Calculated properties

## Rb2KMnF6 in I4/mmm
r2SCAN+U results
volume: 17.4 Å³/atom